DFT results

Task: estimate the PBEsol on r2SCAN geometries result for the point defect Bi_Zr in ZrB2 (P6/mmm) (remark: not checked against measurements; may not be converged with the cell's size).
Answer: solution energy of Bi relative to bulk Bi and bulk Zr 8.11 eV

Q: What does optB86b-vdW on r2SCAN geometries give for Cu on Ir's site in IrSi (Pnma) (rich limits set by the pure elements or spontaneous vacancies, ignoring other compounds) (remark: not checked against measurements)?
A: The dissolution energy of Cu from bulk Cu (Ir-rich) is 0.66 eV and the dissolution energy of Cu from bulk Cu (Si-rich) is -0.63 eV.